According to r2SCAN-D4//ωB97X-D3(BJ), the reaction GeCl4(NH3)(g) → GeCl3(NH3)(g) + Cl(g) (remark: not checked against measurements) has a dissociation energy at 0 K of 3.27 eV.
At the r2SCAN-D4//ωB97X-D3(BJ) level, the gas-phase dissociation Si(nBu)Cl3 → SiCl3 + nBu (remark: not checked against measurements) shows a dissociation energy at 0 K of 3.54 eV.
According to r2SCAN-D4//ωB97X-D3(BJ), the gas-phase dissociation InCl(NMe2) → In(NMe2) + Cl (remark: not checked against measurements) has a dissociation energy at 0 K of 2.64 eV.
According to r2SCAN-D4//ωB97X-D3(BJ), bond scission in a free AlCl2(NH2) molecule to form AlCl2 and NH2 (remark: not checked against measurements) has a dissociation energy at 0 K of 4.32 eV.
According to CCSD(T)//ωB97X-D3(BJ), bond scission in a free ScBr2(NH2) molecule to form ScBr2 and NH2 (remark: not checked against measurements) has a dissociation energy at 0 K of 4.63 eV.
At the PBE0-D3(BJ)//ωB97X-D3(BJ) level, the reaction SnCl(NH2)(g) → Sn(NH2)(g) + Cl(g) (remark: not checked against measurements) shows a dissociation energy at 0 K of 4.09 eV.
According to CCSD(T)//ωB97X-D3(BJ), the reaction CI4(g) → CI3(g) + I(g) (remark: not checked against measurements) has a dissociation energy at 0 K of 1.55 eV.
At the B2GP-PLYP-D3(BJ)//ωB97X-D3(BJ) level, the gas-phase dissociation PtS2 → PtS + S (remark: not checked against measurements) shows a dissociation energy at 0 K of 3.29 eV.
At the B2GP-PLYP-D3(BJ)//ωB97X-D3(BJ) level, the gas-phase dissociation Pt(allyl)2 → Pt(allyl) + allyl (remark: not checked against measurements) shows a dissociation energy at 0 K of 4.18 eV.
At the CCSD(T)//ωB97X-D3(BJ) level, the gas-phase dissociation AlBr3(NHMe2) → AlBr2(NHMe2) + Br (remark: not checked against measurements) shows a dissociation energy at 0 K of 4.61 eV.
At the CCSD(T)//ωB97X-D3(BJ) level, the reaction RhHF2(g) → RhHF(g) + F(g) (remark: not checked against measurements) shows a dissociation energy at 0 K of 3.96 eV.
At the PBE0-D3(BJ)//ωB97X-D3(BJ) level, the gas-phase dissociation SnCl3(NEt2) → SnCl2(NEt2) + Cl (remark: not checked against measurements) shows a dissociation energy at 0 K of 3.22 eV.
At the B2GP-PLYP-D3(BJ)//ωB97X-D3(BJ) level, the reaction MoH2F4(g) → MoHF4(g) + H(g) (remark: not checked against measurements) shows a dissociation energy at 0 K of 1.50 eV.
At the PBE0-D3(BJ)//ωB97X-D3(BJ) level, the gas-phase dissociation ReH → Re + H (remark: not checked against measurements) shows a dissociation energy at 0 K of 2.17 eV.
At the ωB97M-V//ωB97X-D3(BJ) level, the gas-phase dissociation BCl(OH) → B(OH) + Cl (remark: not checked against measurements) shows a dissociation energy at 0 K of 3.02 eV.
According to r2SCAN-D4//ωB97X-D3(BJ), F atom loss from gas-phase C2F5CH=CH2 to form CH2CHCF2CF2 (parent molecule: 3,3,4,4,4-pentafluoro-1-butene) (remark: not checked against measurements) has a dissociation energy at 0 K of 5.21 eV.
At the PBE0-D3(BJ)//ωB97X-D3(BJ) level, the gas-phase dissociation MoF5(SH) → MoF5 + SH (remark: not checked against measurements) shows a dissociation energy at 0 K of 1.26 eV.
At the ωB97M-V//ωB97X-D3(BJ) level, the gas-phase dissociation GeH(NMe2) → Ge(NMe2) + H (remark: not checked against measurements) shows a dissociation energy at 0 K of 2.94 eV.
At the ωB97M-V//ωB97X-D3(BJ) level, the reaction FSO3H(g) → HOSFO(g) + O(g) (parent molecule: fluorosulfonic acid) (remark: not checked against measurements) shows a dissociation energy at 0 K of 4.25 eV.
At the B2GP-PLYP-D3(BJ)//ωB97X-D3(BJ) level, the gas-phase dissociation GaCl(NMe2) → Ga(NMe2) + Cl (remark: not checked against measurements) shows a dissociation energy at 0 K of 2.46 eV.
According to B2GP-PLYP-D3(BJ)//ωB97X-D3(BJ), the gas-phase dissociation MoO2(NEtMe) → MoO2 + NEtMe (remark: not checked against measurements) has a dissociation energy at 0 K of 4.02 eV.
At the PBE0-D3(BJ)//ωB97X-D3(BJ) level, the reaction MoCl4(NH2)(g) → MoCl3(NH2)(g) + Cl(g) (remark: not checked against measurements) shows a dissociation energy at 0 K of 2.50 eV.
According to r2SCAN-D4//ωB97X-D3(BJ), the reaction CoFCl(g) → CoF(g) + Cl(g) (remark: not checked against measurements; a ground state's spin is unsure) has a dissociation energy at 0 K of 4.33 eV.
According to CCSD(T)//ωB97X-D3(BJ), the gas-phase dissociation CHCl=CHCl → CHCl + CHCl (parent molecule: (Z)-1,2-dichloroethylene) (remark: not checked against measurements; a ground state's spin is unsure; spin-contaminated) has a dissociation energy at 0 K of 6.58 eV.